When the band of the antisymmetric N-H stretch of weakly hydrogen-bonded NH2 bonded to Si (one mode per cell) at the reacting site after the step N-H* + Hf(NMe2)4 → N-Hf(NMe2)3* + HNMe2 on (0001) surface of β-Si3N4 bearing 6.0 NH2 and 6.0 NH per square nanometer (1.5 nm² surface cell) is calculated with r2SCAN+rVV10 (remark: such values missed their lab check in r2SCAN+rVV10; the product may have lower forms; rough for a hydrogen-bonded group), the anharmonic wavenumber ν̃_anh (Morse approximation) is 3438 cm^-1.
We ran r2SCAN+rVV10 on the band of the O-H stretch of weakly hydrogen-bonded OH bonded to three La (the lower in wavenumber of 2 such; one mode per cell) at the reacting site before the step O-H* + O-HfCl3* → (O)2HfCl2* + HCl (earlier: HfCl4 binds at O-H and loses Cl as HCl) on hydroxyl-covered (0001) facet of hexagonal-phase La2O3 (10.0 OH/nm²) (1.2 nm² surface cell) (remark: such values missed their lab check in r2SCAN+rVV10; one of several forms of this termination; rough for a hydrogen-bonded group) and found that its anharmonic wavenumber ν̃_anh (Morse approximation) is 3480 cm^-1.
We ran r2SCAN+rVV10 on the band of the O-H stretch of hydrogen-bonded OH bonded to Si (the lower in wavenumber of 2 such; one mode per cell) at the reacting site before the step Ta-O-H* + HfCl4 → Ta-O-HfCl3* + HCl (earlier: TaCl5 binds at O-H and loses Cl as HCl, then H2O replaces the grafted group's Cl with OH, releasing HCl (four times)) on hydroxylated (101) face of α-cristobalite SiO2 with 4.9 OH nm⁻² present as single silanols (1.6 nm² surface cell) (remark: such values missed their lab check in r2SCAN+rVV10; rough for a hydrogen-bonded group) and found that its anharmonic wavenumber ν̃_anh (Morse approximation) is 2784 cm^-1.
We ran r2SCAN+rVV10 on the band of the O-H stretch of hydrogen-bonded OH bonded to Ga and In (one mode per cell) at the reacting site before the step O-H* + O-MoO2Cl* → (O)2MoO2* + HCl (earlier: MoO2Cl2 binds at O-H and loses Cl as HCl) on amorphous InGaZnO4 with 6.9 OH per nm² (1.2 nm² cell) (remark: such values missed their lab check in r2SCAN+rVV10; one small patch, and a learned potential made the glass; rough for a hydrogen-bonded group) and found that its anharmonic wavenumber ν̃_anh (Morse approximation) is 3115 cm^-1.
When the band of the O-H stretch of hydrogen-bonded OH bonded to two Al (the lower in wavenumber of 2 such; one mode per cell) at the reacting site after the step O-H* + HfCl4 → O-HfCl3* + HCl on a-Al2O3 surface at a coverage of 7.2 OH/nm² (1.1 nm² surface cell) is calculated with r2SCAN+rVV10 (remark: such values missed their lab check in r2SCAN+rVV10; one small patch, and a learned potential made the glass; other bonds also changed, which the equation doesn't show; the product may have lower forms; rough for a hydrogen-bonded group), the anharmonic wavenumber ν̃_anh (Morse approximation) is 2688 cm^-1.
We ran r2SCAN+rVV10 on the band of the N-H stretch of hydrogen-bonded NH bonded to three Ti (2 modes per cell) at the reacting site after the step N-H* + MoO2Cl2 → N-MoO2Cl* + HCl on TiN(111), with a full layer of NH in the places of the next N (0.9 nm² cell) (remark: such values missed their lab check in r2SCAN+rVV10; an idealized termination; the product may have lower forms; rough for a hydrogen-bonded group) and found that its anharmonic wavenumber ν̃_anh (Morse approximation) is 3279 cm^-1.
When the band of the O-H stretch of weakly hydrogen-bonded OH bonded to Al (3 modes per cell) at the reacting site before the step O-H* + Hf(NMe2)4 → O-Hf(NMe2)3* + HNMe2 on AlN(10-10), with one OH on each top Al and one H on each top N (0.9 nm² cell) is calculated with r2SCAN+rVV10 (remark: rough for a hydrogen-bonded group), the anharmonic wavenumber ν̃_anh (Morse approximation) is 3559 cm^-1.
We ran r2SCAN+rVV10 on the band of the O-H stretch of weakly hydrogen-bonded OH bonded to Ti (2 modes per cell) on hydroxylated anatase TiO2(001) with 4.7 terminal OH groups per nm² (1.3 nm² surface cell) (remark: such values missed their lab check in r2SCAN+rVV10; the real surface's full reconstruction is left out; rough for a hydrogen-bonded group) and found that its anharmonic wavenumber ν̃_anh (Morse approximation) is 3375 cm^-1.
We ran r2SCAN+rVV10 on the band of the O-H stretch of weakly hydrogen-bonded OH bonded to two Hf (the higher in wavenumber of 2 such; one mode per cell) at the reacting site before the step O-HfCl3* + H2O → O-HfCl2(OH)* + HCl (earlier: HfCl4 binds at O-H and loses Cl as HCl) on a-HfO2 surface at a coverage of 6.7 OH/nm² (1.2 nm² surface cell) (remark: such values missed their lab check in r2SCAN+rVV10; one small patch, and a learned potential made the glass; rough for a hydrogen-bonded group) and found that its anharmonic wavenumber ν̃_anh (Morse approximation) is 3538 cm^-1.